DFT results

Crystal; Space group; Method; Result
CoPd₂; Immm; r2SCAN; "ε2^inter(0.5 eV) 38; ε2^inter(0.75 eV) 32; ε2^inter(1 eV) 38; ε2^inter(1.25 eV) 32; ε2^inter(1.5 eV) 33; ε2^inter(2 eV) 25"
YNiO₃; R3̄c; r2SCAN+U; "logarithmic derivative of the magnetic moment with respect to volume 1.30; bulk modulus B 189 GPa"
ErMn₆Sn₆; P6/mmm; r2SCAN; net non-4f magnetic moment 0.00 μB per formula unit
RbYScBr₆; P3̄1c; r2SCAN+rVV10; magnetic polarization J 0.036 T